DFT results

Li3Ti2Ni2O8 [C2/m], Co substituting for Ni (site 1 of 2), 1 in 4 / LDA / total spin moment per cell 5 Bohr magnetons / maximum local spin moment 1.439 Bohr magnetons
rutile SnO2 [P42/mnm], neutral F interstitial, 24-atom cell / r²SCAN+rVV10 / total spin moment per cell 1 Bohr magnetons / maximum local spin moment 0.337 Bohr magnetons
tetragonal AlScN2 [P4/mmm], neutral vacant Sc site, 32-atom cell / LAK (remark: doubtful: the moment doesn't fit the electron count, so bands are partly filled on this k-mesh) / total spin moment per cell 0.755 Bohr magnetons / maximum local spin moment 0.242 Bohr magnetons
BiSbTe3, neutral vacant Sb site in a sheet, 20-atom cell / PBEsol (remark: doubtful: the moment doesn't fit the electron count, so bands are partly filled on this k-mesh) / total spin moment per cell 0.756 Bohr magnetons / maximum local spin moment 0.049 Bohr magnetons
orthorhombic Al5P2As2Sb [Imm2], Ge substitutional on P (site 1 of 2), 1 in 6 / r2SCAN (remark: doubtful) / total spin moment per cell 0.500 Bohr magnetons / maximum local spin moment 0.064 Bohr magnetons
orthorhombic Al2KRbF8 [Cmmm], neutral vacant F site (site 1 of 3), 24-atom cell / r²SCAN+rVV10 / total spin moment per cell 1 Bohr magnetons / maximum local spin moment 0.051 Bohr magnetons
cubic caesium aluminate (CsAlO2) [Fd-3m], neutral native Al interstitial, 32-atom cell / PBEsol / total spin moment per cell 1 Bohr magnetons / maximum local spin moment 0.458 Bohr magnetons
In2AlAs2Sb [P3m1], Ge substituting for Sb, 1 in 4 / HSEsol (remark: doubtful) / total spin moment per cell 0.000 Bohr magnetons / maximum local spin moment 0.000 Bohr magnetons
sinoite (disilicon dinitride oxide), F substitutional on O, 1 in 6 / revPBE / total spin moment per cell 1 Bohr magnetons / maximum local spin moment 0.228 Bohr magnetons
trigonal TiPBr [P3m1], neutral Ti antisite on the P site, 27-atom cell / LDA (remark: doubtful) / total spin moment per cell 0.000 Bohr magnetons / maximum local spin moment 0.000 Bohr magnetons
triclinic AlScYN3 [P1], neutral vacant Y site (site 2 of 2), 24-atom cell / PBEsol (remark: doubtful: it relaxed to a cell whose proportions differ from the given one's by over 8%) / total spin moment per cell 0.747 Bohr magnetons / maximum local spin moment 0.120 Bohr magnetons
β-tritin tetranitride [P63/m], neutral vacant N site (site 2 of 2), 28-atom cell / vdW-DF-C09 (remark: doubtful) / total spin moment per cell 0.308 Bohr magnetons / maximum local spin moment 0.061 Bohr magnetons